| formula | space group | functional | remark | bulk modulus B0 [GPa] |
|---|---|---|---|---|
| PdPtSn4 | P4/mmm | DFT (PBEsol) | - | 98 |
| Ga₂Se₅ (gallium selenide) | I4/m | DFT-LDA | - | 30 |
| HgSiF₆ | R3̄ | r2SCAN meta-GGA | - | 32 |
| Ca6HfSe2S6 | Fm-3m | MACE-MPA-0 (machine-learned potential) | - | 49 |
| HfW₂C₂ (hafnium tungsten carbide) | R3̄m | DFT (PBEsol) | - | 310 |
| Sn2SiS3Se3 | P3m1 | HSE06+D3(BJ) | - | 44 |
| Ir₂CoNiGe₈ (iridium cobalt nickel germanide) | I4/mmm | HSE06 hybrid DFT | - | 148 |
| NbRuIrCo | Pmmm | DFT (PBEsol) | - | 299 |
| La₂Si (lanthanum silicide) | Cmcm | DFT (PBEsol) | - | 46 |
| Ba₂CN₂O | R3̄m | MACE-MPA-0 (machine-learned potential) | - | 61 |
| BaMgLi₂V₂O₈ | P3̄ | PET-OMAD-S (machine-learned potential) | - | 81 |
| YHf₂B₆ (yttrium hafnium boride) | P6/mmm | PET-OMat-S (machine-learned potential) | - | 208 |
| CsCl-type LuHg | Pm-3m | DFT (PBEsol) | - | 82 |
| Al₂Ru intermetallic | P4/mmm | DFT (PBEsol) | - | 168 |
| Gd2Si2O7 | C2/m | HSE06 hybrid DFT | - | 142 |
| Mn3CdTe4 | P-43m | PET-OMat-S (machine-learned potential) | not the ground state | 37 |
| Hf₃TaN (hafnium tantalum nitride) | Pm3̄m | PET-OMAD-S (machine-learned potential) | - | 157 |
| CsCdBiBr₆ (cesium cadmium bismuth bromide) | P312 | SevenNet-0 (machine-learned potential) | - | 10 |
| Sc₄AsS₄ | I4/m | DFT (PBEsol) | - | 80 |
| KVCl₆ (potassium vanadium chloride) | F4̄3m | DFT (PBEsol) | - | 9 |
| Ti₄Si₃Ge | Cm | PET-MAD-S 1.6 (machine-learned potential) | - | 136 |
| InGaAl₂N₄ (indium gallium aluminum nitride) | Amm2 | PET-OMAD-S (machine-learned potential) | - | 172 |
| Sr2Sb2O5 | C2/m | DFT-LDA | doubtful: it relaxed to a cell whose proportions differ from the given one's by over 8% | 70 |
| Ag₃AsS₄ | I4̄2m | DFT (PBEsol) | - | 65 |
| TiZr₂Si₂ (titanium zirconium silicide) | P4/mbm | DFT (PBEsol) | - | 147 |
| Au2In3 | P-3m1 | DFT (PBEsol) | - | 70 |
| Ba₂ScNaO₄ (barium scandium sodium oxide) | P4/mmm | DFT-LDA | - | 78 |
| ZrTi2AlIn2 | I4/mmm | DFT (PBEsol) | - | 110 |
| Rb₂K₂BeP₂ (rubidium potassium beryllium phosphide) | R3̄m | PET-OMAD-S (machine-learned potential) | - | 17 |
| NbWMoSi₆ (niobium tungsten molybdenum silicide) | Fmm2 | PET-MAD-S 1.6 (machine-learned potential) | - | 180 |
| CdGa2SnO6 | P-3m1 | SevenNet-l3i5+D3(BJ) (machine-learned potential) | - | 96 |
| Zn₂Cd₂SSeTe₂ | Fmm2 | revPBE0 | - | 48 |